Computed values

With PBEsol, we obtain for Nb_2 cluster on bare TaN(100) with a distorted cubic structure of the substrate (lowest flat-lying form) (remark: a soft, vacancy-free slab, unlike the real crystal) a shortest Nb-Nb distance within the cluster of 2.37 Å, a shortest distance to a surface N atom of 2.02 Å, a net Bader charge on the cluster of 0.55 e, a net Hirshfeld spin moment on the cluster of 0.0 μB and an adhesion energy against the free cluster frozen in this shape (positive if bound) of 7.80 eV.

Calculations on a Zn atom (bonded to 4 O; 2.97 Å from the defect) at an O vacancy (charge +2; the missing O was bonded to 2 In and 2 Zn; nearest metals In at 2.4 Å, In at 2.7 Å, Zn at 2.7 Å, Zn at 2.7 Å and Zn at 2.7 Å) in indium zinc oxide (amorphous, 1 In per 1 Zn) with r²SCAN (remark: such values missed their lab check; a learned potential made the glass) yield a quadrupole coupling C_Q of ⁶⁷Zn of 23.0 MHz and a field-gradient asymmetry η of 0.04.

With HSE06 on r2SCAN geometries, we obtain for an O atom (bonded to 3 In and 1 Zn; 2.87 Å from the defect) at an O vacancy (charge 0; the missing O was bonded to 2 Ga and 1 Zn; nearest metals Ga at 1.3 Å, Zn at 1.9 Å, Ga at 2.7 Å, Zn at 2.8 Å and In at 3.4 Å) in In-Ga-Zn oxide (amorphous, 2:1:2 metal atomic ratio) (remark: such values missed their lab check; a learned potential made the glass; includes a lasting rearrangement of the glass; the sign means little, as η is near 1) a quadrupole coupling C_Q of ¹⁷O of 2.22 MHz.

With rev-vdW-DF2, we obtain for SiFI* dissociation to SiI* + F* on the CoSi₂(110) surface exposing both Co and Si a F-Si distance in the transition state (breaking bond) of 1.94 Å, a magnitude of the transition state's imaginary frequency (rigid slab) of 141 cm-1, a net Bader charge on the adsorbate in the transition state of -0.44 e and a zero-point correction to the forward barrier of -0.03 eV.

Calculations on V_Si near the interface of HfO₂/SiO₂ on Si(110) (0.6 Å into the Si from interface 4, the lower (110) face of Si against SiO2, at a site bonded to 1 O + 3 Si) with HSE06 (remark: one site in one model) yield a net spin moment (charge state +1) of 1 μB, a shortest distance across the vacancy, O-Si (charge state +1) of 1.66 Å and a largest Hirshfeld spin of one atom, on Si (charge state +1) of 0.54 μB.

With r²SCAN, we obtain for an O atom (bonded to 2 In, 1 Ga and 1 Zn; 3.95 Å from the defect) at an O vacancy (charge 0; the missing O was bonded to 2 In and 1 Ga; nearest metals In at 1.6 Å, Ga at 1.7 Å, In at 2.2 Å, In at 3.1 Å and Zn at 3.5 Å) in In-Ga-Zn oxide (amorphous, 3:1:1 metal atomic ratio) (remark: such values missed their lab check; a learned potential made the glass; the sign means little, as η is near 1) a quadrupole coupling C_Q of ¹⁷O of 2.06 MHz and a field-gradient asymmetry η of 0.93.

With HSE06 on r2SCAN geometries, we obtain for a Ga atom (bonded to 5 O; 3.43 Å from the defect) at an O vacancy holding one H (charge +1; as H on metal; the missing O was bonded to 2 In and 2 Ga; nearest metals Ga at 2.1 Å, In at 2.2 Å, Ga at 2.4 Å, In at 2.9 Å and In at 3.4 Å) in amorphous In-Ga oxide (In:Ga = 1:1) (remark: such values missed their lab check; a learned potential made the glass; the structure isn't a minimum in HSE06) a quadrupole coupling C_Q of ⁷¹Ga of 7.6 MHz.

Calculations on gaseous Mn(iPr-amd) (name: (N,N'-diisopropylacetamidinato)manganese) with binary-encounter-Bethe (BEB) theory on G0W0 levels//ωB97X-D3(BJ) (remark: not checked against measurements) yield a total electron-impact ionization cross section at 50 eV of 29.5 Å², a total electron-impact ionization cross section at 70 eV of 31.1 Å², a total electron-impact ionization cross section at 100 eV of 30.4 Å², a total electron-impact ionization cross section at 200 eV of 24.4 Å², a total electron-impact ionization cross section at 500 eV of 14.5 Å² and a total electron-impact ionization cross section at 1000 eV of 8.87 Å².

Calculations on atomic H adsorbed on Al/Rh-terminated RhAl(110) precovered with 3.0 CH₂CHCH₂ per nm² (1.01 nm² cell) with optB88-vdW//rev-vdW-DF2 (remark: the same calculation in rev-vdW-DF2 missed its lab check on clean surfaces) yield a formation energy (against H2(g)) of -0.44 eV and a change in adsorption energy from the clean surface (positive if weaker) of -0.01 eV.

With r²SCAN, we obtain for ruthenium monosilicide (Pm-3m, cubic) (in tension along [210], other stresses relaxed) (remark: past the first instability in r2SCAN) a strain energy (at 7.5% tensile strain) of 59.6 meV/atom, a strain energy (at 10% tensile strain) of 101.3 meV/atom, a strain energy (at 12.5% tensile strain) of 148.9 meV/atom, a strain energy (at 15% tensile strain) of 199.6 meV/atom, a strain energy (at 17.5% tensile strain) of 251.4 meV/atom and a strain energy (at 20% tensile strain) of 303.6 meV/atom.

With r²SCAN, we obtain for Ca migration by the vacancy mechanism in Ru2Al3 (I4/mmm) (on Al's site, paired with a vacancy of Al) (remark: not checked against measurements; an upper bound; activation energies built on it missed their lab check) a migration barrier (within the (001) plane) of 1.76 eV, a upper bound on the migration barrier (in all three dimensions) of 3.96 eV and a top of the highest hop in which the guest moves (above the lowest guest-vacancy pair) of 0.31 eV.

With RPBE ΔSCF on r2SCAN+rVV10 geometries, we obtain for an O atom (in OH; bonded to H, and to 2 Cu of the surface) of the adsorbed product of the step H2O → OH* + H* (H2O dissociates at a bond to H) on bare Cu(110) slab (coverage 0.93 per nm²) (remark: the product may have lower forms) a core-level O 1s binding energy (from the Fermi level, calibrated to one measured line) of 530.51 eV.